V5Se2S2 [C2/m]; r2SCAN+D3(BJ) (remark: doubtful: it includes the strain energy of another functional's geometry); formation energy from the elements: -0.9 eV per atom
Sr2MgV2O8 [R-3m]; WC (remark: doubtful: it includes the strain energy of another functional's geometry); ΔE_mix vs. R-3m Sr3V2O8 and R-3m Mg3V2O8: 91.25 meV/atom
Au3In2Sn [P21/m], (010) surface, 5.8 Å film; HSE06 (remark: doubtful: it includes the strain energy of another functional's geometry); surface energy: 0.6 J/m2
HfZr2TiSi8 [Amm2], W_Zr, 1 in every 8 substituted; TM (remark: doubtful: it includes the strain energy of another functional's geometry); substitution energy E_sub: 2.6 eV
MnFe2Ni3 (101) [P4/mmm], 4.8 Å thick layer; GGA-PBEsol; average nearest-neighbor distance: 2.394 Å; vertical distance between the film's topmost and bottommost nuclei: 4.041 Å; shortest interatomic contact: 2.382 Å
HfZrNb2Sn2 [I4mm]; GGA-PBEsol; elastic stiffness constant C33: 245.3 GPa; elastic stiffness constant C44: 41.38 GPa; Poisson's ratio νH in the Hill approximation: 0.359
BeHg5Te6 (010) [Cm], 13.5 Å thick layer; HSE06; ionisation energy: 5.3 eV
CaNiIn4 (110) [Cmcm], 8.5 Å thick layer; r2SCAN+rVV10; surface energy: 1.1 J/m2
GeSiCSn [I2_12_12_1], Ge_Sn^{×}, 32-site supercell, all Δμ = 0 relative to the elemental phases; r²SCAN; formation energy E_f: -0.3 eV
CuInTe2 [Pmn21], neutral Cu interstitial, 32-atom cell, from the pure elements; optPBE-vdW (remark: doubtful: it includes the strain energy of another functional's geometry); formation energy E_f: 1.1 eV
Rh2BiPS2 [P2_1]; MACE-MPA-0+D3(BJ) (machine-learned potential); mean atomic volume: 17 Å^3/atom
Ca2ScBiO6 [P2_1/c], Sn_Bi, 1 in every 4 substituted; HSE06; computed widest band gap in the vicinity of the Fermi level: 3.116 eV; computed ε(lowest unoccupied) − ε(highest occupied): 0.385 eV; total magnetic moment per cell: 1 μB; largest local spin magnetic moment μ_spin: 0.223 μB
NbW2Mo, (010)-oriented film, around 9 Å in thickness, indices relative to the ordered structure's axes, outermost Mo exchanged for V; HSE06; computed band gap: 0.0 eV
MoCo2Pt (100) [I-4m2], 5.5 Å thick layer; GGA-PBEsol; vacuum work function: 4.9 eV
stishovite (SiO2) [P4_2/mnm], (100) surface plane, 6.3 Å thick layer; BKS (force field); surface energy: 3.0 J/m2; vs experiment: SiO2 (amorphous): mean surface energy 0.259 J/m² (296 K, heat of solution)
In6P2AsSb3 [Pmm2], V_In^{×} (site 1 of 6), 24-site supercell, all Δμ = 0 relative to the elemental phases; GGA-PBEsol; formation energy E_f: 3.8 eV